Calculated properties

crystal & symmetry & case & theory & remark & theoretical energy band gap [eV] & experiment \\
\hline
intermetallic ScZr$_4$Ru$_5$ & P4/mmm, no. 123 & (110)-oriented surface, 9.1 Å thick & DFT-HSE06 & - & 0.00 & - \\
intermetallic TiNb & Pm$\bar{3}$m, no. 221 & (110)-oriented surface, 4.6 Å thick & DFT (LDA) & - & 0.00 & - \\
Cd$_2$HgO$_3$ (cadmium mercury oxide) & R$\bar{3}$m, no. 166 & (11$\bar{2}$0)-oriented surface, 3.4 Å thick & HISS+SOC & - & 3.31 & - \\
Ag$_3$AuS$_2$ (silver gold sulfide) & Ibam, no. 72 & (010)-oriented surface, 12.7 Å thick & DFT-r2SCAN & - & 1.63 & - \\
Sn$_3$TeSe$_8$ & R$\bar{3}$m, no. 166 & 2D slab, 1-layer & sX-LDA & - & 0.68 & - \\
InAlTeS2 & Cm & - & GW (G0W0@PBE) & - & 1.42 & - \\
RbClF$_6$ & R$\bar{3}$, no. 148 & - & DFT-PBEsol & - & 3.48 & - \\
Mn4CuS8 & F-43m & (001) surface, 13.8 Å film & PBEsol+DMFT & not the ground state & 0.00 & - \\
intermetallic Co$_3$PtPd$_2$ & C2/m, no. 12 & - & PBEsol+DMFT & - & 0.00 & - \\
Ag3Cu & P4/mmm & (110) surface, 4.0 Å film & HSE03 & - & 0.00 & - \\
intermetallic W$_8$Cr & I4/mmm, no. 139 & - & HISS & - & 0.00 & - \\
(100) RbK2NbO4 surface & I-42m, tetragonal & 14.8 Å slab & DFT-PBEsol & - & 2.86 & - \\
aluminum antimonide & P4$_2$/mnm, no. 136 & - & HSEsol & - & 1.27 & AlSb (sphalerite, F-43m): band gap = 1.58 eV (300 K, indirect) \\
Mg$_2$STe & R3m, no. 160 & - & DFT-HSE06 & - & 2.33 & - \\
Cu$_2$RhI$_6$ (copper rhodium iodide) & R$\bar{3}$, no. 148 & - & HISS+SOC & - & 0.00 & - \\
SnPt$_2$STe$_5$ & Cm, no. 8 & - & HSE06+D3(BJ) & - & 0.00 & - \\